Calculated properties

cubic La-Y-Ag-Ga compound LaYAgGa in F-43m was studied in DFT-r2SCAN, where its shear modulus G equals 25.3 GPa, its Young's modulus equals 66.9 GPa, its Poisson's ratio equals 0.32, its density ρ equals 6.57 g/cm^3, its bulk modulus (K) equals 62.8 GPa and its A$_U$ equals 0.05.

tetragonal Ba$_2$IrAuN (barium iridium gold nitride) in P4/mmm was studied in r2SCAN+rVV10, where its 5d-projected local density of states at the Fermi level per eV per barium atom equals 0.46, its 5d-projected local density of states at the Fermi level per eV per iridium atom equals 0.34, its 5d-projected local density of states at the Fermi level per eV per gold atom equals 0.031 and its 2p-projected local density of states at the Fermi level per eV per nitrogen atom equals 0.16.

orthorhombic In$_2$MoSbO$_8$ in Cmmm was studied in r2SCAN+U shifted to the HSE06 gap, where its long-wavelength index of refraction equals 2.21, its ε$_∞$ equals 4.88, its real part of the complex refractive index at 589 nm equals 2.32, its Δn(λ → ∞) equals 0.254, its birefringence (λ = 589 nm) equals 0.310 and its ν$_d$ equals 13.

Within DFT-r2SCAN, hexagonal Mg-Hf-Zr compound Mg$_3$HfZr$_3$ in P6$_3$/m is found to have a density of electronic states at ε$_F$ of 0.75 per eV per atom.